Calculated properties

## a-In–Ga–Zn–O with cation ratio In:Ga:Zn = 1:2:1, O atom (bonded to 2 In and 1 Ga; 3.50 Å from the defect) at interstitial H (charge +1; as a hydroxyl; nearest metals Ga at 2.5 Å, Ga at 2.5 Å, Zn at 2.9 Å, In at 3.0 Å and In at 4.0 Å)
LAK on r²SCAN geometries results
remark: such values missed their lab check; a learned potential made the glass; includes a lasting rearrangement of the glass
¹⁷O quadrupolar coupling constant C_Q: 5.26 MHz